{"compound": "As2SbTe2S", "space_group": "P-3m1", "method": "LDA", "density of states within about 0.2 eV of the Fermi level [states/eV per atom]": 0.467}